CrSCl (space group Pmmn) | hybrid DFT (HSE06) | calculated band gap 1.88 eV
Ca2Ni3O8 (space group C2/m) | r2SCAN for the defects, against the other code's G0W0 band edges | p-type doping limit above G0W0's valence-band top 0.46 eV | n-type doping limit below G0W0's conduction-band bottom -0.44 eV
monoclinic ScSbS<sub>3</sub> (space group P2<sub>1</sub>/m, no. 11) | hybrid DFT (HSE06) | calculated band gap 1.46 eV
tetragonal ordered Mg<sub>0.4</sub>Cd<sub>0.6</sub>Se(100) surface (space group I-4m2, no. 119) | r2SCAN+rVV10 | surface energy 0.54 J/m²
CaPd2Si2 (space group I4/mmm) | DFT (r2SCAN) | density 5.92 g/cm³ | energy above competing phases -47 meV/atom | cohesive energy 4.74 eV/atom | states at Fermi level 0.51 per eV per atom
Sr8Cr7WO32 (space group P1), (100) surface, no spin | DFT (r2SCAN) | surface energy 0.38 J/m²
scheelite-type barium molybdate (space group I4<sub>1</sub>/a, no. 88), Vac<sub>Mo</sub><sup>0</sup>, Mo-rich | DFT (r2SCAN) | formation energy 12.41 eV
tetragonal LaPt<sub>2</sub>Al<sub>2</sub>(103) surface (space group I4/mmm, no. 139) | DFT (r2SCAN) | surface energy 1.25 J/m²